Calculated properties

With DFT (PBEsol), we obtain for neutral N(i) in YbGa2Al2 (I4/mmm, #139) (25-atom cell, from the pure elements) a formation enthalpy of -0.2 eV. With rMS-RPBEl, we obtain for neutral V(Mg) in Li2MgZnN2 (R3m, #160) (24-atom cell, from the pure elements) a formation enthalpy of 4.0 eV. With PET-OMat-S (machine-learned potential), we obtain for neutral V(Ga) in Ba3Ga2Si2 (Immm, #71) (35-atom cell, from the pure elements) a formation enthalpy of 1.5 eV. Calculations on neutral Ga(Cu) (4-fold site) in YCu2Ga2 (P4/nmm, #129) (30-atom cell, from the pure elements) with PET-MAD-S 1.6 (machine-learned potential) yield a formation enthalpy of -0.4 eV. With r2SCAN+SOC, we obtain for a neutral W vacancy (6-fold site) in V8W5 (R-3m) (52-atom cell, V-rich) (remark: doubtful: it includes the strain energy of another functional's geometry) a formation enthalpy of 2.2 eV. With vdW-DF3-opt2, we obtain for neutral Al(Nb) (site 4 of 5) in TiNb12Al3 (Pmmm, #47) (32-atom cell, from the pure elements) (remark: doubtful: it includes the strain energy of another functional's geometry) a formation enthalpy of -0.1 eV. Calculations on neutral C(i) in Hf4C3O (Cmmm, #65) (32-atom cell, from the pure elements) with PET-OMAD-S (machine-learned potential) yield a formation enthalpy of 4.2 eV. With SevenNet-0+D3(BJ) (machine-learned potential), we obtain for a neutral Hg-on-S antisite (next to 3 Cd and 1 Hg) in Cd7HgS2Se6 (P3m1) (32-atom cell, from the pure elements) a formation enthalpy of 2.0 eV. Calculations on neutral V(S) in ordered GeS0.5Te0.5 (Cc, #9) (32-atom cell, from the pure elements) with r2SCAN meta-GGA (remark: doubtful: it includes the strain energy of another functional's geometry) yield a formation enthalpy of 1.6 eV. Calculations on neutral S(Se) in W3VS6Se2 (Imm2, #44) (24-atom cell, from the pure elements) with r2SCAN+D3(BJ) yield a formation enthalpy of -0.6 eV. With r2SCAN meta-GGA, we obtain for a neutral Ge vacancy in La3CoGa3Ge2 (P31m) (27-atom cell, from the pure elements) a formation enthalpy of 1.6 eV. Calculations on neutral V(In) (next to 4 In and 1 Te) in In5Bi2Te (Fmm2, #42) (32-atom cell, from the pure elements) with r2SCAN meta-GGA yield a formation enthalpy of 0.3 eV. With DFT (PBEsol), we obtain for a neutral Al interstitial in CsAlC2O6 (R-3) (40-atom cell, from the pure elements) a formation enthalpy of 3.2 eV. Calculations on neutral V(Cd) (site 1 of 2) in ordered Cd0.75Zn0.25S (Amm2, #38) (32-atom cell, from the pure elements) with r2SCAN meta-GGA yield a formation enthalpy of 4.4 eV. Calculations on neutral V(Cu) in Nb2Co3Cu (R-3m, #166) (24-atom cell, from the pure elements) with HSE06 hybrid DFT (remark: doubtful: it includes the strain energy of another functional's geometry) yield a formation enthalpy of -8.4 eV. With r2SCAN+D3(BJ)-ATM, we obtain for neutral V(O) (site 2 of 8) in Mg3Ga2SnO8 (Cm, #8) (28-atom cell, from the pure elements) a formation enthalpy of 5.1 eV. Calculations on neutral V(Zr) (17-fold site) in Zr5Sn3S (P63/mcm, #193) (36-atom cell, from the pure elements) with HSE06 hybrid DFT (remark: doubtful: it includes the strain energy of another functional's geometry) yield a formation enthalpy of 2.6 eV. Calculations on a neutral Ar interstitial in Pb2GeBr6 (P-31m) (27-atom cell, from the pure elements) with rVV10 yield a formation enthalpy of 1.0 eV. With PET-OMat-S (machine-learned potential), we obtain for neutral V(S) (site 2 of 2) in K2Mn3S4 (P2/c, #13) (36-atom cell, from the pure elements) (remark: not the ground state) a formation enthalpy of 3.3 eV. With DFT (PBEsol), we obtain for a neutral N vacancy (3-fold site) in Hf3N2O3 (Cmc21) (32-atom cell, from the pure elements) a formation enthalpy of 4.6 eV. Calculations on neutral W(Ti) (site 2 of 4) in WTi8CrC10 (C2/m, #12) (40-atom cell, from the pure elements) with DFT (PBEsol) (remark: doubtful) yield a formation enthalpy of 1.0 eV. With vdW-DF3-opt2, we obtain for a neutral Ba vacancy (4-fold site) in Ba3AuGa (Fmmm) (30-atom cell, from the pure elements) (remark: doubtful: it includes the strain energy of another functional's geometry) a formation enthalpy of 1.3 eV. With HSE06 hybrid DFT, we obtain for neutral V(Co) (next to 2 Al, 6 Co and 4 Ti) in Ti2Co3Al3 (P4mm, #99) (32-atom cell, from the pure elements) (remark: doubtful: it includes the strain energy of another functional's geometry) a formation enthalpy of 0.6 eV. With r2SCAN meta-GGA, we obtain for neutral V(C) (next to 4 Nb) in Nb2TiSiC4 (P3m1, #156) (32-atom cell, from the pure elements) a formation enthalpy of 0.7 eV.